{"formula": "formation of IrH(CH2CHCH2)(SiH3)(CO)2 from Ir(CH2CHCH2)(CO)2 and SiH4 by gas-phase oxidative addition", "xc": "ωB97X-D3(BJ)", "Hirshfeld charge on Ir in the product [e]": 0.05}
{"formula": "otherwise H-covered Ge(001) with a (2×1) reconstruction", "case": "reaction C3H7* → H* + C3H6(g) (β-hydride elimination; the group's β H atom goes to the Ge atom that bore the alkyl) at the two atoms of one dimer (Ge-C3H7 and Ge-H), in-plane supercell area 2.56 nm²", "xc": "transition-state theory on r2SCAN+rVV10", "remark": "not checked against measurements", "log10 k (k in s⁻¹) at 300 °C": -13.2, "log10 k (k in s⁻¹) at 400 °C": -9.2, "log10 k (k in s⁻¹) at 500 °C": -6.2}
{"formula": "the reaction SiH3Cl* → SiH3* + Cl* on Si-terminated NbSi2(10-12) precovered with 7.8 CH3 per nm²", "case": "1.53 nm² cell", "xc": "optB88-vdW//rev-vdW-DF2", "remark": "the same calculation in rev-vdW-DF2 missed its lab check on clean surfaces' barriers; the surface itself rearranges; the layer rearranges into a higher form than its reference, and a lower one may exist; the barrier may be too high, as the path starts above the reactants' lowest state; may include a further rebuilding of the surface; the barrier may be too low, as DFT didn't follow the whole path", "activation energy from the adsorbed reactant [eV]": 0.78, "Ea of the reverse step, with the products adsorbed apart as the reference [eV]": 1.34}
{"formula": "quartz (silica)", "sg": "P3221", "case": "pair made of a sodium interstitial and an aluminum atom occupying a silicon lattice site, charge -1, spin 1/2, about C1 symmetry, nucleus: Na with 6 O at 2.19 to 2.43 Å, part of the defect, 2.7 Å from the atom with the most spin", "xc": "DD-PBE0 on HSE06 geometries", "remark": "this charge is never the stable one", "CQ(²³Na) [MHz]": -4.03, "Voronoi spin population of the atom [electrons]": 0.003}
{"formula": "gas-phase oxidative addition Mo(EtCp)2 + HCl → MoH(EtCp)2Cl", "xc": "PW6B95-D3(BJ)//ωB97X-D3(BJ)", "remark": "the same calculation in ωB97M-V missed its lab check on transition metals' reaction enthalpies", "heat of reaction ΔH at 298 K [kJ mol⁻¹]": -173.0}
{"formula": "iPrOH adsorbed on bare rutile TiO2(110)", "case": "adsorbed without dissociation, 0.87/nm²", "xc": "RPBE-D3//r2SCAN+rVV10", "remark": "depends on the slab's thickness", "electronic adsorption energy ΔE_ads, exothermic negative [eV]": -1.24}
{"formula": "BP (F-43m) with Ge on 1.56% of the B sites (6.7×10²⁰ cm⁻³)", "case": "periodic array of neutral dopants, at the undoped r2SCAN lattice, no spin-orbit coupling", "xc": "r²SCAN", "remark": "not checked against measurements", "number of delocalised electrons contributed per dopant": 1}
{"formula": "O at an interstitial site near the interface between (1-100)-oriented 4H-SiC and its SiO2 overlayer", "case": "4.7 Å from interface 2 on the a-SiO2 side, q = 0: 1 O + 1 Si neighbours, q = -2: 2 Si neighbours", "xc": "HSE06", "remark": "one site in one model", "net magnetic moment (spin only) in charge state -1 [Bohr magnetons]": 1, "shortest bond distance from the O atom, to a neighbouring Si, charge state -1 [Å]": 1.661, "Q(O) from IAO analysis, charge state -1 [e]": -0.58, "Hirshfeld spin moment of the O atom carrying the most spin, charge state -1 [Bohr magnetons]": 0.79}
{"formula": "polar o-Hf0.5Zr0.5O2 co-doped on the cation sublattice with Sc (3.12%) and P (3.12%)", "case": "stress-free cell, one SQS of composition Hf15Zr15ScPO64, uniform +P to -P reversal, polar ↔ spacer layers", "xc": "r2SCAN+rVV10", "remark": "not checked against measurements", "ferroelectric switching barrier [meV per formula unit]": 88.6, "total energy change on polarization reversal with the dopant configuration frozen [meV per formula unit]": -3.2, "half the switched polarization along c [μC cm⁻²]": 47.7}
{"formula": "amorphous In-Zn oxide (In:Zn = 5:1)", "case": "O atom (of those within 4 Å) whose 1s level changes most at an O vacancy (charge 0)", "xc": "r2SCAN with a full core hole", "remark": "such values missed their lab check; a learned potential made the glass; most sites may ionize in a larger cell; some sites aren't minima in HSE06; some sites include a lasting rearrangement of the glass", "mean O K-edge absorption onset over 21 sites (cross-section threshold 0.25 Mb, 1 eV broadening, calibrated to the measured ZnO peak) [eV]": 531.34, "lowest site-resolved O K-edge NEXAFS onset (21 sites, threshold of 0.25 Mb, spectra broadened by 1 eV and calibrated to the experimental peak of ZnO) [eV]": 530.48, "highest site-resolved O K-edge NEXAFS onset (21 sites, threshold of 0.25 Mb, spectra broadened by 1 eV and calibrated to the experimental peak of ZnO) [eV]": 531.84, "spread (1 s.d.) of the X-ray absorption onset at the oxygen K edge among 21 sites [eV]": 0.31, "O K-edge absorption onset averaged over the 3 sites bonded to 2 In and 2 Zn (0.25 Mb threshold, 1 eV broadening, calibrated to the measured ZnO peak) [eV]": 531.54, "site-averaged O K-edge XANES onset energy (4 sites with 3 In nearest neighbors, 0.25 Mb cross-section criterion, 1 eV broadening, energy scale aligned with the measured ZnO peak) [eV]": 531.09}
{"formula": "reaction H2* → 2 H* on Ni-terminated δ-Ni2Si(100) (axes b < a < c) precovered with 11.5 H per nm²", "case": "slab cell with a surface area of 1.05 nm²", "xc": "optB88-vdW//rev-vdW-DF2", "remark": "not checked against measurements", "ΔrE for separately adsorbed species [eV]": 0.49}
{"formula": "amorphous GaZnO_x (Ga/Zn = 1/1)", "case": "O atom (bonded to 2 Ga and 1 Zn; 3.25 Å from the defect) at interstitial H (charge +1; as a hydroxyl; nearest metals Ga at 2.3 Å, Ga at 2.3 Å, Zn at 2.4 Å, Ga at 2.7 Å and Zn at 3.0 Å)", "xc": "LAK on r2SCAN geometries", "remark": "such values missed their lab check; a learned potential made the glass; includes a lasting rearrangement of the glass", "¹⁷O quadrupole coupling C_Q (eQV_zz/h) [MHz]": 6.21}
{"formula": "dissociation of adsorbed SiH2CH3 into adsorbed SiHCH3 and H on Pt(111)", "xc": "harmonic transition-state theory on rev-vdW-DF2", "remark": "this method missed its lab check on barriers; no saddle was found on the path; a reactant or product has no intact minimum; further bonds break past the saddle", "log10 of the forward rate coefficient in s⁻¹ at 200 °C": 13.0, "log10 of the forward rate coefficient in s⁻¹ at 300 °C": 13.1, "log10 of the forward rate coefficient in s⁻¹ at 400 °C": 13.1}
{"formula": "Ga on Si's site near the interface of SiO2 on the polar faces of Al0.25Ga0.75N", "case": "1.2 Å into the amorphous SiO2 from interface 2, the N face, (000-1), of Al0.25Ga0.75N against SiO2, at a site bonded to 1 N + 3 O, Fermi level at the VBM of Al0.25Ga0.75N, against α-Ga and Si", "xc": "HISS", "remark": "one site in one model; includes a wider rearrangement of the stack; a hybrid's energy for a metal is a doubtful reference; not checked against measurements", "E_f (q = +1) [eV]": 1.61}
{"formula": "a single Zr adatom on monolayer MoSe2", "xc": "r2SCAN+rVV10", "remark": "this method missed its lab check on metal adatoms; the adatom is metastable, as it's lower once it enters or rearranges the surface", "adsorption energy relative to the free atom (negative = bound) [eV]": -2.362}
{"formula": "Ir(hfac)(CO)2 adsorbed on Ir(211) precovered with 1.1 hfac per nm²", "case": "1.82 nm² cell, hfac: hexafluoroacetylacetonate", "xc": "rev-vdW-DF2", "adsorbate net charge from Bader charge analysis [e]": -0.79, "adsorption-induced work function change [eV]": 0.22, "highest adsorbate normal-mode frequency (harmonic approximation) [1/cm]": 3055}
{"formula": "bare Al(111)", "case": "ordered monolayer of the alcohol C4H10O (R-OH → RO* + ½ H2, R = butyl), 4.15 molecules per nm², 2 per cell", "xc": "rev-vdW-DF2", "remark": "not checked against measurements", "substrate work function before coating [eV]": 4.23}
{"formula": "amorphous InGaO_x (In/Ga = 1/2)", "case": "Ga atom (neighbours O at 1.84, 1.85 and 1.85 Å; nearest metal Ga at 3.14 Å; 1.63 Å from the defect) with the most spin in its sphere at an O vacancy (charge +1; the missing O was bonded to 1 In and 2 Ga; nearest metals Ga at 1.6 Å, In at 1.8 Å, Ga at 2.6 Å, Ga at 3.3 Å and In at 3.4 Å)", "xc": "LAK on r2SCAN geometries", "remark": "a learned potential made the glass; this form is never the stable one in HSE06", "s-like net spin within the atom's PAW radius [electrons]": 0.077, "p-projected spin density integrated over the atomic PAW sphere [electrons]": 0.097, "spin-up minus spin-down d occupation in the atom's PAW sphere [electrons]": 0.007}
{"formula": "ruthenium interstitial in amorphous TiSi2O6", "case": "defect charge 0, energetically preferred site of each cell, arithmetic mean over cells", "xc": "r²SCAN", "remark": "a learned potential made the glass", "QB(Ru) [e]": 0.58, "net spin moment [Bohr magnetons]": 1}
{"formula": "amorphous InGaO_x (In/Ga = 1/1)", "case": "O atom (bonded to 2 In and 1 Ga; 3.06 Å from the defect) at an O vacancy with one H 3.2 Å away (charge -1; as H on metal; the missing O was bonded to 1 In and 2 Ga; the metals nearest to the vacant site are In at 1.7 Å, Ga at 1.7 Å, Ga at 2.2 Å, Ga at 2.6 Å and Ga at 3.5 Å)", "xc": "LAK on r2SCAN geometries", "remark": "such values missed their lab check; a learned potential made the glass; metals trap two of the electrons, and in HSE06 such forms are almost never as stable as charge +1; includes a lasting rearrangement of the glass", "¹⁷O quadrupole coupling C_Q (eQV_zz/h) [MHz]": 5.02}
{"formula": "amorphous InGaZnO4 (cooled at 3 K/ps)", "case": "O atom (bonded to 1 In and 2 Ga; 3.63 Å from the defect) at an O vacancy with one H 2.4 Å away (charge -1; as H on metal; the missing O was bonded to 2 Ga and 1 Zn; the metals nearest to the vacant site are Zn at 1.4 Å, Ga at 1.4 Å, Ga at 2.0 Å, Zn at 3.4 Å and Zn at 3.7 Å)", "xc": "LAK on r2SCAN geometries", "remark": "such values missed their lab check; a learned potential made the glass; it may ionize in a larger cell; metals trap two of the electrons, and in HSE06 such forms are almost never as stable as charge +1", "¹⁷O quadrupole coupling C_Q (eQV_zz/h) [MHz]": 4.97}
{"formula": "the gas-phase dissociative ionization e⁻ + ZnCl(NC4H8) → Zn(NC4H8) + Cl⁺ + 2 e⁻", "case": "ligand: pyrrolidino", "xc": "CCSD(T)//ωB97X-D3(BJ)", "remark": "not checked against measurements", "thermochemical onset at 0 K [eV]": 17.55}
{"formula": "gaseous Cr(OH)2", "case": "name: dihydroxochromium", "xc": "G0W0@ωB97X-D3(BJ)//ωB97X-D3(BJ)", "remark": "not checked against measurements", "BE of occupied level 1 (levels counted from the highest, degeneracies grouped) [eV]": 8.6, "BE of occupied level 2 (levels counted from the highest, degeneracies grouped) [eV]": 9.3, "BE of occupied level 3 (levels counted from the highest, degeneracies grouped) [eV]": 10.1, "BE of occupied level 4 (levels counted from the highest, degeneracies grouped) [eV]": 10.2, "BE of occupied level 5 (levels counted from the highest, degeneracies grouped) [eV]": 11.4, "BE of occupied level 6 (levels counted from the highest, degeneracies grouped) [eV]": 11.5}
{"formula": "reaction Al(iPr-amd)(CH3)* → Al(CH3)* + iPr-amd* on Al-terminated Ni2Al3(10-11)", "case": "iPr-amd: N,N'-diisopropylacetamidinate", "xc": "r2SCAN+rVV10//rev-vdW-DF2", "remark": "the same calculation in rev-vdW-DF2 missed its lab check; DFT didn't follow the whole path", "activation energy from the adsorbed reactant [eV]": 1.48}
{"formula": "amorphous InGaO_x (In/Ga = 1/5)", "case": "O atom (bonded to 3 Ga; 3.08 Å from the defect) at an O vacancy holding two H (charge 0; as two H on metals; the missing O was bonded to 3 Ga; nearest metals Ga at 1.9 Å, Ga at 1.9 Å, Ga at 2.1 Å, Ga at 3.1 Å and Ga at 3.6 Å)", "xc": "r²SCAN", "remark": "not checked against measurements; a learned potential made the glass; with the core hole its sign may differ", "O 1s binding energy shift in the initial-state approximation, relative to the O mean in the pristine film [eV]": -0.26, "initial-state ΔBE(O 1s) vs. the same atom without the defect [eV]": -0.24}
{"formula": "wurtzite gallium nitride", "case": "pair made of a scandium atom occupying a gallium lattice site and a calcium atom occupying a gallium lattice site, defect charge of -1", "xc": "r²SCAN", "remark": "such values missed their lab check", "initial-state ΔBE(N 1s) vs. defect-free crystal (single atom at r = 1.3 Å from defect center) [eV]": -1.64, "initial-state ΔBE(N 1s) vs. defect-free crystal (single atom at r = 2.1 Å from defect center) [eV]": -0.72, "initial-state N 1s core-level binding-energy shift relative to the perfect crystal, averaged over 2 atoms 2.8 Å from the defect center [eV]": -1.40, "initial-state N 1s core-level binding-energy shift relative to the perfect crystal, averaged over 2 atoms 3.2 Å from the defect center [eV]": -0.81, "initial-state ΔBE(N 1s) vs. defect-free crystal (single atom at r = 3.7 Å from defect center) [eV]": -1.31, "initial-state ΔBE(N 1s) vs. defect-free crystal (single atom at r = 4.5 Å from defect center) [eV]": -0.06}
{"formula": "bare (111)-oriented copper surface", "case": "F atom (bonded to S; F-S 1.57 Å; one of 2 alike) of intact adsorbed SF4, adsorbate coverage of 1.14 per nm²", "xc": "PBEsol ΔSCF on r2SCAN+rVV10 geometries", "remark": "not checked against measurements", "EB(F 1s) plus adsorbate-free surface work function, minus EB of F bonded to S in gaseous SF4 (F–S 1.56 Å) [eV]": -3.60}
{"formula": "Si(110)/SiO2 system", "case": "Si dangling bond (backed by three Si, a centre of the Pb family) with added Cl near the interface, d_int = 0.8 Å (in Si, from interface #2)", "xc": "r²SCAN", "remark": "one site in one model; the site was built around H, so may be tight; a lower structure may be missing; not checked against measurements", "chlorine binding energy (positive when bound, relative to the free atom) for a charge-conserving reaction at q = 0 [eV]": 3.05, "dissociation energy to release a free Cl atom with the Fermi level at the VBM of Si (positive if bound) [eV]": 3.05, "Eb vs. free Cl atom (EF at Si midgap, positive if bound) [eV]": 3.05, "energy gained on binding a free chlorine atom when the Fermi level lies at the conduction band minimum of silicon [eV]": 3.05}
{"formula": "bixbyite indium oxide", "case": "fluorine interstitial, charge 0, C1 symmetry, local vibrational mode: the highest of 2, mostly of atoms other than the defect's F", "xc": "RPBE at r2SCAN's lattice", "remark": "its lab check passed, but had no case like this", "harm. freq. [1/cm]": 664}
{"formula": "B4 zinc oxide", "case": "pair made of a silicon atom occupying a zinc lattice site and a copper atom occupying a zinc lattice site, lowest-energy configuration for each charge state", "xc": "HSEsol", "remark": "not checked against measurements", "lowest principal value of the elastic dipole tensor for q = +1, EF = E_VBM (positive = expansive) [eV]": -1.4, "second-largest principal value of the elastic dipole tensor Pij at q = +1 with the Fermi level at the valence band edge (positive sign for expansion) [eV]": 0.1, "maximum eigenvalue of the elastic dipole tensor Pij for q = +1 and EF = E_VBM (positive = expansive) [eV]": 2.1}
{"formula": "(2×2) reconstruction of clean GaAs(111)A", "case": "reaction Ga(CH3)3(g) → Ga(CH3)2* + CH3* (dissociative adsorption; Ga(CH3)2 goes to the As atom and CH3 to the Ga atom) at two bonded surface atoms (bare Ga and bare As), in-plane supercell area 1.66 nm²", "xc": "r2SCAN+rVV10", "transition-state interatomic distance of the Ga–As bond made in the reaction [Å]": 2.51, "transition-state interatomic distance of the C–Ga bond made in the reaction [Å]": 2.12, "d(Ga–C) at the TS (bond cleaved) [Å]": 2.39, "lower bound on the imaginary mode frequency at the first-order saddle point [1/cm]": 35}
{"formula": "the reaction Hf(HCl)Cp(NH)Cl2* → HfCp(NH)Cl2* + HCl* on Hf/N-terminated HfN(100)", "xc": "r2SCAN+rVV10//rev-vdW-DF2", "remark": "the same calculation in rev-vdW-DF2 missed its lab check; an adsorbate's ring lies on the surface, and has nearly left its metal; the barrier may be far too high, as the path may not begin at the reactant's lowest pose; only an estimate, as no saddle converged; a reactant or product has no intact minimum", "activation energy from the adsorbed reactant [eV]": 0.54}